{"formula": "3C-SiC", "case": "P substituting for Si neighboring a C-site vacancy, 3C polytype, charge 0, spin 1/2, about Cs symmetry, nucleus: C with 4 Si at 1.88 to 1.91 Å, 4.79 Å from the atom with the most spin, mean of 2 alike", "xc": "r2SCAN on HSE06 geometries", "net spin within the atom's Voronoi cell [electrons]": 0.034}
{"formula": "baddeleyite-type HfO2", "case": "Be substituting for Hf, charge -1, spin 1/2, about C1 symmetry, nucleus: Hf with 7 O at 2.02 to 2.25 Å, 4.23 Å from the atom with the most spin", "xc": "r2SCAN on HSE06 geometries", "remark": "this charge is never the stable one", "net spin within the atom's Voronoi cell [electrons]": 0.008}